First-principles data

Sn3SrBa2O9 (P4/mmm, No. 123), -1.5% biaxial strain in the (001) plane / rigid-ion Morse (force field) / strain-induced change in total energy 6.256 meV/atom / average in-plane stress (tensile positive) -4.959 GPa
AlGa5P6 (P3m1, No. 156), +1% biaxial strain in the (0001) plane, other dimensions held / PET-OMat-S (machine-learned potential) / strain-induced change in total energy 2.683 meV/atom / average in-plane stress (tensile positive) 1.970 GPa
Hf4ZrSe10 (P-3m1), +2.4% biaxial strain in the (0001) plane / PBE+D3(BJ) / strain-induced change in total energy 11.48 meV/atom / average in-plane stress (tensile positive) 3.077 GPa
Sn5Ge4Si (Cm, No. 8), +3% uniaxial strain along [010] / GFN1-xTB (tight binding) / strain-induced change in total energy 4.385 meV/atom / applied uniaxial stress (σ > 0 for tension) 1.583 GPa
GeC5Si2 (Cm, No. 8), +2% uniaxial strain along [100], other dimensions held / DFT (r2SCAN) / strain-induced change in total energy 7.031 meV/atom / applied uniaxial stress (σ > 0 for tension) 11.81 GPa
Pd3Gd (Pm-3m, No. 221), -0.8% biaxial strain in the (110) plane / MACE-MPA-0 (machine-learned potential) / strain-induced change in total energy 1.424 meV/atom / average in-plane stress (tensile positive) -1.572 GPa
In2GaAlO6 (R3), +1.2% biaxial strain in the (0001) plane / SevenNet-l3i5 (machine-learned potential) / strain-induced change in total energy 3.797 meV/atom / average in-plane stress (tensile positive) 4.449 GPa
GaIn3P3Sb (Pmm2, No. 25), +2.25% shear strain between [001] and [100] / WC / strain-induced change in total energy 1.596 meV/atom / shearing stress (τ) 0.869 GPa
SnSiC2 (P-4m2, No. 115), +2.4% biaxial strain in the (001) plane, other dimensions held / MACE-MPA-0 (machine-learned potential) / strain-induced change in total energy 15.03 meV/atom / average in-plane stress (tensile positive) 7.274 GPa
MoWS2Se2 (P-6m2, No. 187), +1% uniaxial strain along [1-100] / r²SCAN+D3(BJ) / strain-induced change in total energy 1.158 meV/atom / applied uniaxial stress (σ > 0 for tension) 2.017 GPa
lonsdaleite Si, +2.4% uniaxial strain along [1-100] / CHGNet 0.3.0 (machine-learned potential) / strain-induced change in total energy 3.215 meV/atom / applied uniaxial stress (σ > 0 for tension) 1.911 GPa
alpha-NaOH (Cmcm, No. 63), -0.5% uniaxial strain along [100] / PET-OMAD-S (machine-learned potential) (remark: doubtful: it relaxed to a cell whose proportions differ from the given one's by over 8%) / strain-induced change in total energy -0.008 meV/atom / applied uniaxial stress (σ > 0 for tension) -0.329 GPa
AlGaIn5N7 (R3m, No. 160), +2.4% biaxial strain in the (0001) plane, other dimensions held / DFT (PBE) / strain-induced change in total energy 15.56 meV/atom / average in-plane stress (tensile positive) 6.743 GPa
Ag2SiTeO6 (R3, No. 146), +2.4% biaxial strain in the (0001) plane / MACE-MPA-0 (machine-learned potential) / strain-induced change in total energy 12.05 meV/atom / average in-plane stress (tensile positive) 6.183 GPa
BN (P63/mmc, No. 194), +0.5% biaxial strain in the (0001) plane / DFT (LDA) / strain-induced change in total energy 1.246 meV/atom / average in-plane stress (tensile positive) 5.613 GPa
W2Se3Te, two-dimensional crystal, +2.25% uniaxial strain in its plane, at right angles to a shortest lattice vector, other dimensions held / MACE-MPA-0 (machine-learned potential) / strain-induced change in total energy 5.578 meV/atom / uniaxial stress (tension positive) 2.367 N/m